Simulation summary

Crystal & Symmetry & Case & Method & Remark & Result \\
\hline
splitting of surface-bound HCN into adsorbed CH and one nitrogen adatom on the silicon-terminated (10-12) face of NbSi$_2$ precovered with 3.9 chlorine atoms per square nanometer & - & slab area 1.53 × 10⁻¹⁴ cm² per cell & optB88-vdW//rev-vdW-DF2 & not checked against measurements & Δ$_r$E for separately adsorbed species -1.05 eV \\
surface reaction NH$_3$(ads) → NH$_2$(ads) + H(ads) on Rh(111) precovered with 1.9 ethylcyclopentadienyl groups per nm² & - & slab area 1.57 × 10⁻¹⁴ cm² per cell & rev-vdW-DF2 & - & N–H distance in the transition state, breaking bond 1.64 angstrom; absolute value of the transition-state imaginary frequency, frozen slab 902 cm^-1; net Bader charge on the adsorbate in the activated complex -0.22 e; ΔE$_{ZPE}$‡ for the forward reaction -0.27 eV \\
bare GaN(10-10) surface & - & C atom (bonded to H and 2 C, and to Ga of the surface) of intact adsorbed acetylacetone (enol), 1.01 nm⁻² coverage & r²SCAN ΔSCF on r²SCAN+rVV10 geometries & not checked against measurements; at best metastable, as a reacted form is lower & C 1s core-electron binding energy shift (ΔCEBE) from the C whose bonded neighbours are H and 2 C in gas-phase H(acac) -0.91 eV; initial-state part of the C 1s shift (relative to C bonded to H and 2 C in gaseous Hacac) 0.88 eV; final-state (screening) part of the C 1s shift (relative to C bonded to H and 2 C in gaseous Hacac) -1.79 eV \\
pristine bixbyite-type In$_2$O$_3$(111) & - & surface O atom (bonded to 2 In, and to Ti of the adsorbate; 0.1 Å below the adsorbate-free surface's top heavy atom) beside reacted TiCl4 (split into Cl3Ti (on In and O) and Cl (on In)), 0.56 nm⁻² coverage & PBEsol ΔSCF on r²SCAN+rVV10 geometries & its lab check passed, but had no case like this; other products may be lower & E$_B$(O 1s) (adsorbate-free surface E$_{vac}$ = 0, calibrated to one experimental line) 535.67 eV; O 1s CLS relative to the substrate component 0.56 eV \\
B2H6 adsorbed on chlorinated rutile TiO2(110), with 2.6 terminal Cl and 2.6 bridging Cl per nm² & - & coverage 0.87 per nm², intact & r²SCAN+rVV10 & not checked against measurements; depends on the slab's thickness; at best metastable, as a reacted form is lower in r2SCAN+rVV10 & adsorption energy (negative if bound) -0.67 eV \\
α-cristobalite SiO$_2$ cut along the (101) plane and hydroxylated to 4.9 Q³ Si–OH groups per nm² & - & etch step (*CH2)2(*O)SiF + HF(g) + H2O(g) → (*CH2)2SiF2 + *OH + H2O(g) (HF breaking the Si-O back bond, with H2O as the proton's relay; CH2 in place of two of the site's O neighbours), simulation box with 1.63 nm² in-plane area & r²SCAN+rVV10 & the saddle covers only a later part of the step & Si-F distance at the transition state (a bond that the reaction forms) 1.71 Å; O···H distance in the TS, shorter of the two bonds that form 0.98 angstrom; transition-state O-H distance, longer of the two bonds made 1.24 angstrom; fluorine–hydrogen separation in the transition state for the bond that breaks 1.76 angstrom; oxygen–hydrogen separation in the transition state for the bond that breaks 1.24 angstrom; silicon–oxygen separation in the transition state for the bond that breaks 1.89 angstrom \\
cubic AlMo$_3$ & Pm-3n & Cr$_3$Si-type phase, under pure shear stress on (001) along [110] & r²SCAN & - & shear-induced dilatation at 1.4% shear strain 0.0 %; shear-induced dilatation at 3.5% shear strain 0.1 %; shear-induced dilatation at 7% shear strain 0.2 %; shear-induced dilatation at 10.5% shear strain 0.4 %; shear-induced dilatation at 14% shear strain 0.8 %; shear-induced dilatation at 17.5% shear strain 1.2 % \\
an adlayer of SiF on Ir(100) & - & 1.19 nm² cell & RPBE//rev-vdW-DF2 & lies above a mixture of thinner and denser layers in rev-vdW-DF2 & average formation energy per adsorbate at a coverage of 2.5 nm⁻², relative to gas-phase HF, SiH$_4$ and H$_2$ -3.69 eV \\
cubic Y$_2$O$_3$ & Ia-3 & Co$_{Y}$ defect, at the Y site with 6 O neighbors (average distance 2.28 Å), spin moment 6 μB in the +2 charge state and 5 μB in the +1 charge state, with the +1 charge state in a metastable structure & HSE & the same atoms are lower as another defect; the spin is unsure; a lower electronic state was found; such energies were too low in their lab check & vertical emission energy for radiative electron capture at charge state +2 3.79 eV \\
reaction of [Ga(H$_2$O)$_6$]³⁺ with C$_6$H$_{15}$NO$_3$ in water to yield [Ga(C$_6$H$_{15}$NO$_3$)(H$_2$O)$_5$]³⁺ and H$_2$O & - & ligand, in any protonation state: triethanolamine & PBE0-D3(BJ)/SMD//B3LYP-D4 with 12 explicit outer waters & the same calculation in ωB97M-V/SMD missed its lab check; the method's mean absolute error on like measurements is 3.3 log units & lg K for complex formation at 25 °C 6.6 \\
reaction Al(iPr-amd)I2* → AlI2* + iPr-amd* on Al/Cu-terminated θ-CuAl2(101) & - & iPr-amd: N,N'-diisopropylacetamidinate & harmonic transition-state theory on optB88-vdW//rev-vdW-DF2 & the same calculation in rev-vdW-DF2 missed its lab check on barriers & log10 of the rate constant of the forward reaction in s⁻¹ at 200 °C 10.1; log10 of the rate constant of the forward reaction in s⁻¹ at 300 °C 10.6; log10 of the rate constant of the forward reaction in s⁻¹ at 400 °C 11.0; log10(k$_{rev}$/s⁻¹) at 300 °C, per site at unit coverages 10.7; reactive sticking coefficient at 300 °C (log10) 0.0 \\
B-decorated (001) Σ5 twist GB in BCC W & - & at interstitial sites, 1.99 atoms nm⁻² of solute & r²SCAN + Landauer transport & this method missed its lab check on pure metals' clean boundaries; may not be converged & added area-specific resistance vs. the undoped boundary -0.010 fΩ m²; Sharvin-corrected specific resistance 2.00 fΩ m²; average probability of electron reflection 63.9 %; Landauer–Büttiker conductance per unit area 0.3189 ×10¹⁵ S/m² \\